Crystal & Space group & Case & Theory & Remark & Result \\
\hline
FeCoSi & Pnma & (010) facet, 3.7 Å thin film & r²SCAN & - & net spin moment 1.38 μB per atom \\
LaYBC2 & I4mm & (100) facet, 9.4 Å thin film & r2SCAN+SOC & doubtful: the cell's symmetry or starting geometry may have kept it from a lower structure & specific surface energy 1.52 J/m² \\
Mo4P3As5 & Cm & O(i)⁰ defect, 36-atom simulation cell & r²SCAN & - & near-Fermi-level density of states (DOS, window half-width ≈ 0.4 eV) 0.316 states/eV per atom \\
Zr3Co2PdAl3 & P31m & Pd(Al)⁰ defect, 27-atom simulation cell & HSE06 & - & near-Fermi-level density of states (DOS, window half-width ≈ 0.4 eV) 0.468 states/eV per atom \\